First-principles data

When NaTlCuBr3 (P21/m) is calculated with HSE06, the calculated minimum direct energy gap is 3.46 eV, the calculated band gap in the presence of spin-orbit coupling is 3.33 eV and the calculated spin-orbit-corrected direct band-gap energy is 3.33 eV.
We ran r2SCAN on NaBaAgH4 (P3m1) and found that its calculated minimum direct energy gap is 3.11 eV.
When Zr4O5N2 (P1) is calculated with HSE06, the calculated minimum direct energy gap is 3.97 eV and the calculated band gap in the presence of spin-orbit coupling is 3.76 eV.
We ran HSE06 on Cs2NbBr5Cl (I4mm) and found that its calculated minimum direct energy gap is 1.52 eV.
When CaAgScSe3 (P21/m) is calculated with HSE06, the calculated minimum direct energy gap is 1.44 eV and the calculated band gap in the presence of spin-orbit coupling is 1.28 eV.
When SrScInCl6 (P-31c) is calculated with HSE06, the calculated minimum direct energy gap is 3.75 eV and the calculated band gap in the presence of spin-orbit coupling is 3.59 eV.
When Ag2PtF6 (P42/mnm) is calculated with HSE06, the calculated minimum direct energy gap is 3.44 eV, the calculated band gap in the presence of spin-orbit coupling is 3.35 eV and the calculated spin-orbit-corrected direct band-gap energy is 3.45 eV.
We ran HSE06 on Fr4US5 (I4) and found that its calculated minimum direct energy gap is 2.27 eV, its calculated band gap in the presence of spin-orbit coupling is 1.82 eV and its calculated spin-orbit-corrected direct band-gap energy is 1.88 eV.
We ran HSE06 on C10H10Br2HgN6O2 (P-1) and found that its calculated minimum direct energy gap is 3.16 eV, its calculated band gap in the presence of spin-orbit coupling is 3.12 eV and its calculated spin-orbit-corrected direct band-gap energy is 3.12 eV.
When cobalt(III) sulfate (Pbcn) is calculated with HSE06, the calculated minimum direct energy gap is 2.53 eV.
We ran HSE06 on Fr3NdSb2O6 (P-3m1) (remark: 4f levels left out) and found that its calculated minimum direct energy gap is 3.95 eV, its calculated band gap in the presence of spin-orbit coupling is 3.85 eV and its calculated spin-orbit-corrected direct band-gap energy is 3.88 eV.
We ran HSE06 on Mg2VNi3Sb3 (Cc) and found that its calculated minimum direct energy gap is 0.58 eV, its calculated band gap in the presence of spin-orbit coupling is 0.58 eV and its calculated spin-orbit-corrected direct band-gap energy is 0.58 eV.